Computed values

Q: What does r2SCAN+rVV10 give for K2MgP2S6 in P21/c, monoclinic?
A: The enthalpy of formation is -1.0 eV atom⁻¹.

Task: estimate the r²SCAN result for Ni4Cu2Be3Si3 in P21, monoclinic.
Answer: volume per atom 10 Å³ per atom

Task: estimate the r2SCAN+rVV10 result for Pd2Nb5Mo2N6 in R3m.
Answer: volume per atom 12 Å³ per atom

Task: estimate the r2SCAN+rVV10 result for InP in Pnnm.
Answer: calculated density 4.58 g/cm³ and cohesive energy per atom 3.37 eV atom⁻¹
Measurements on InP (F-43m) find a density of 4.787 g/cm³ (300 K) and a cohesive energy of 158.6 kcal/mol.

Task: estimate the r²SCAN result for NiPd2Si3 in Pnma, orthorhombic.
Answer: enthalpy of formation -0.5 eV atom⁻¹

Q: What does r2SCAN+rVV10 give for Bi2B3Br3 in P1?
A: The calculated density is 5.21 g/cm³, the signed distance to the hull of all other phases (positive above) is 22 meV atom⁻¹ and the cohesive energy per atom is 3.94 eV atom⁻¹.

Q: What does HSE give for YGeTe3 in P-31m?
A: The calculated smallest direct gap is 1.71 eV and the calculated fundamental gap including spin–orbit effects is 1.09 eV.

Task: estimate the r²SCAN result for YTiO2N in P212121, orthorhombic.
Answer: volume per atom 11 Å³ per atom

Task: estimate the r2SCANh result for Hf16Ti7IrO47F in Amm2, orthorhombic.
Answer: calculated fundamental gap including spin–orbit effects 1.98 eV, calculated density 8.11 g/cm³ and signed distance to the hull of all other phases (positive above) 64 meV atom⁻¹

Task: estimate the r²SCAN result for BaPr2NiO5 in P4/mbm, tetragonal.
Answer: shear modulus μ 70 GPa and elastic modulus 181 GPa

Q: What does r²SCAN give for Y2Ta3Ge4 in P41212, tetragonal?
A: The shear modulus μ is 96 GPa and the elastic modulus is 235 GPa.

Task: estimate the HSEsol result for Hf11MoN16 in P2, monoclinic.
Answer: magnetic moment per atom 0.0 μ_B/atom